{"compound": "lithium niobate", "space_group": "C2/m", "method": "DFT (r2SCAN)", "remark": "doubtful: it includes the strain energy of another functional's geometry", "energy per atom referenced to the R3c structure [meV/atom]": 67.73}
{"compound": "AuCuBr2", "space_group": "R-3m", "method": "DFT (PBEsol)", "calculated energy band gap [eV]": 0.00}
{"compound": "tungsten disulfide", "system": "two-dimensional structure, +3.2% uniaxial strain in its plane, at right angles to a shortest lattice vector", "method": "GFN1-xTB (tight binding)", "remark": "without LO-TO splitting", "highest-frequency Γ mode without LO–TO splitting [1/cm]": 442}
{"compound": "SnTiBa2O6", "space_group": "Fm-3m", "method": "DFT (PBEsol)", "lowest zone-center optical phonon frequency (negative if imaginary) [1/cm]": 122.9}
{"compound": "SnSiO4", "space_group": "Pmn21", "system": "Pm order with 33% unlike pairs", "method": "rigid-ion Morse (force field)", "total energy with respect to the Pmn21-ordered phase [meV/atom]": 0.003}
{"compound": "Ga2ZrSc", "space_group": "Pmmm", "system": "+2% biaxial strain in the (001) plane", "method": "DFT (PBEsol)", "a [angstrom]": 3.105, "unit cell dimension b [angstrom]": 4.004, "cell parameter along the c axis [angstrom]": 5.926, "density ρ [g/cm3]": 6.213, "average nearest-neighbor distance [angstrom]": 2.932, "distance from scandium to the closest atom in its first coordination shell [angstrom]": 2.930}
{"compound": "Ge3SiO8", "space_group": "P2", "method": "PBE0@PBE", "calculated minimum vertical band gap [eV]": 5.268}
{"compound": "potassium hexabromoplatinate(IV)", "space_group": "Fm-3m", "system": "at 2 GPa", "method": "GW (G0W0 from PBE)", "calculated minimum vertical band gap [eV]": 2.303}
{"compound": "α-Pd3Mg", "space_group": "I4/mmm", "method": "DFT (PBE)", "formation energy from the elements [eV atom⁻¹]": -0.48}
{"compound": "Al2YLaO6", "space_group": "R32", "method": "HSE06@PBE", "calculated energy band gap [eV]": 6.69}
{"compound": "Sn5GaMn6Sc", "space_group": "P-6m2", "method": "DFT (PBE)", "formation energy from the elements [eV atom⁻¹]": -0.13}
{"compound": "CaTiO2I2", "space_group": "P4mm", "system": "at 2 GPa", "method": "PBE+D3(BJ)", "a [angstrom]": 3.656, "cell parameter along the c axis [angstrom]": 8.807, "density ρ [g/cm3]": 5.271, "average nearest-neighbor distance [angstrom]": 2.430, "avg. NN distance at the Ti site (4 neighbors) [angstrom]": 1.965}
{"compound": "ReMoS4", "space_group": "P-6m2", "method": "PBE+D3(BJ)", "a [angstrom]": 3.138, "cell parameter along the c axis [angstrom]": 11.93, "density ρ [g/cm3]": 6.699, "average nearest-neighbor distance [angstrom]": 2.398}
{"compound": "AlCr6ScGe5", "space_group": "P-6m2", "method": "DFT (PBE)", "a [angstrom]": 5.022, "cell parameter along the c axis [angstrom]": 8.385}
{"compound": "β-Ge3N4", "space_group": "P63/m", "method": "DFT (LDA)", "volume [Å³/atom]": 12.5}
{"compound": "MoIrGe2", "space_group": "P21", "method": "DFT (r2SCAN)", "volume [Å³/atom]": 15.2}